DFT results

Within PBEsol, NbSbP2O10 [P4mm] (+0.8% biaxial strain in the (001) plane) (remark: doubtful) is found to have a mean electronic relative permittivity of 4.129, a long-wavelength refractive index (mean over directions) of 2.032 and a birefringence (extraordinary less ordinary index) of 0.001.

Within PBEsol, RbKTl2Br2Cl2 [P2/m] is found to have a mean electronic relative permittivity of 3.386 and a long-wavelength refractive index (mean over directions) of 1.840.

KBrCl2 [R-3m] (+4.5% shear strain between [1-100] and [0001]) was studied in AM05, where its mean electronic relative permittivity equals 2.587 and its long-wavelength refractive index (mean over directions) equals 1.608.

AcCuOTe [P4/nmm] (+1% biaxial strain in the (001) plane) was studied in PBEsol (remark: doubtful), where its mean electronic relative permittivity equals 8.706 and its long-wavelength refractive index (mean over directions) equals 2.950.

Within PBEsol, CdZn2Se3 [Imm2] (at 4 GPa) (remark: doubtful) is found to have a mean electronic relative permittivity of 7.511 and a long-wavelength refractive index (mean over directions) of 2.741.

Mg6TeS5 [Cm] was studied in LDA, where its mean electronic relative permittivity equals 4.487 and its long-wavelength refractive index (mean over directions) equals 2.118.

KRb3Cl4F4 [Amm2] was studied in r2SCAN+D3(BJ)-ATM, where its mean electronic relative permittivity equals 2.516 and its long-wavelength refractive index (mean over directions) equals 1.586.

Within PBEsol, CuBSSe [I212121] is found to have a mean electronic relative permittivity of 9.392 and a long-wavelength refractive index (mean over directions) of 3.065.

RbAgGe2 [P4/mmm] was studied in AM05 (remark: doubtful), where its mean electronic relative permittivity equals 5.238 and its long-wavelength refractive index (mean over directions) equals 2.289.

Within r2SCAN+D3(BJ)-ATM, BAl2N3 [Imm2] is found to have a mean electronic relative permittivity of 4.458 and a long-wavelength refractive index (mean over directions) of 2.111.

Rh2O3(II)-type Ga2O3 was studied in PBEsol, where its mean electronic relative permittivity equals 4.689 and its long-wavelength refractive index (mean over directions) equals 2.166. As measured, Ga2O3 (β, C2/m) has an electronic permittivity of 3.57 and a refractive index of 1.95 (at 800 nm, approximate, anisotropy very small).

Within r²SCAN, K3AuS2 [R-3c] is found to have a mean electronic relative permittivity of 3.323, a long-wavelength refractive index (mean over directions) of 1.823 and a birefringence (extraordinary less ordinary index) of 0.316.

Na2TlCl3 [Immm] was studied in AK13, where its mean electronic relative permittivity equals 2.570 and its long-wavelength refractive index (mean over directions) equals 1.603.

RbKAgSb [Ama2] was studied in r2SCAN+D4, where its mean electronic relative permittivity equals 6.250 and its long-wavelength refractive index (mean over directions) equals 2.500.

Within r2SCAN+D4, KHgBiBr3Cl3 [P1] is found to have a mean electronic relative permittivity of 3.378 and a long-wavelength refractive index (mean over directions) of 1.838.

Within PBEsol, ZnSe [R3m] (remark: doubtful) is found to have a mean electronic relative permittivity of 7.306 and a long-wavelength refractive index (mean over directions) of 2.703. As measured, ZnSe (F-43m) has a refractive index of 2.4 (infrared). As measured, ZnSe (cubic, F-43m) has an electronic permittivity of 5.9.

Within r2SCAN+D3(BJ), As2O3 [P31c] (at 10 GPa) is found to have a mean electronic relative permittivity of 5.214, a long-wavelength refractive index (mean over directions) of 2.284 and a birefringence (extraordinary less ordinary index) of 0.196. Experimentally, As2O3 (claudetite, P21/c) at ambient pressure has a size of the birefringence of 0.14 (greatest minus least index). Experimentally, As2O3 (phase not stated) at ambient pressure has a refractive index of 1.755 (at 589 nm, 3-coordinate polymorph).

ZnCd3In2P2N8 [P1] was studied in r²SCAN (remark: doubtful), where its mean electronic relative permittivity equals 5.865 and its long-wavelength refractive index (mean over directions) equals 2.422.

CaAl2Te2Se2 [Pnc2] was studied in r2SCAN+D4, where its mean electronic relative permittivity equals 6.046 and its long-wavelength refractive index (mean over directions) equals 2.459.

Al2SnTe [I-42d] was studied in LDA (remark: doubtful), where its mean electronic relative permittivity equals 13.96 and its long-wavelength refractive index (mean over directions) equals 3.736.

Within r²SCAN, BaPbHf2O6 [Imm2] is found to have a mean electronic relative permittivity of 4.868 and a long-wavelength refractive index (mean over directions) of 2.206.

Na2SnGeCl6 [R3] was studied in r²SCAN, where its mean electronic relative permittivity equals 2.820, its long-wavelength refractive index (mean over directions) equals 1.679 and its birefringence (extraordinary less ordinary index) equals -0.023.

Within LDA, BeMg2ZnS4 [P-42m] is found to have a mean electronic relative permittivity of 5.000, a long-wavelength refractive index (mean over directions) of 2.236 and a birefringence (extraordinary less ordinary index) of -0.035.

TlBr2I [P6_3/mmc] was studied in PBEsol, where its mean electronic relative permittivity equals 3.985 and its long-wavelength refractive index (mean over directions) equals 1.996.

GaAl3As4 [P3m1] was studied in r2SCAN+D3(BJ), where its mean electronic relative permittivity equals 8.915 and its long-wavelength refractive index (mean over directions) equals 2.986. Measurements on Al0.75Ga0.25As (alloy, F-43m) find a refractive index of 3.08 (film, at 1310 nm, m-line grating coupling).

Within PBEsol, CdZnAl4O8 [R3m] is found to have a mean electronic relative permittivity of 3.713, a long-wavelength refractive index (mean over directions) of 1.927 and a birefringence (extraordinary less ordinary index) of 0.045.

Within PBEsol, MgZn3Se2STe [Cm] (remark: doubtful) is found to have a mean electronic relative permittivity of 6.881 and a long-wavelength refractive index (mean over directions) of 2.623.

K3BO3 [P6_3/m] (on the lattice of Tl3BO3) was studied in r2SCAN+D3(BJ)-ATM, where its mean electronic relative permittivity equals 2.139 and its long-wavelength refractive index (mean over directions) equals 1.462.

Within PBEsol, RbSr2O6I [R-3] is found to have a mean electronic relative permittivity of 3.292, a long-wavelength refractive index (mean over directions) of 1.815 and a birefringence (extraordinary less ordinary index) of 0.019.

Within PBEsol, Tl2PdHgBr6 [C2/m] (on the lattice of Tl2PdHgCl6) (remark: doubtful) is found to have a mean electronic relative permittivity of 7.703 and a long-wavelength refractive index (mean over directions) of 2.776.

KTlPbI4 [Cm] was studied in PBEsol, where its mean electronic relative permittivity equals 5.507 and its long-wavelength refractive index (mean over directions) equals 2.347.

Within PBEsol, CsKZn2P2 [P-3m1] (remark: doubtful) is found to have a mean electronic relative permittivity of 8.403 and a long-wavelength refractive index (mean over directions) of 2.899.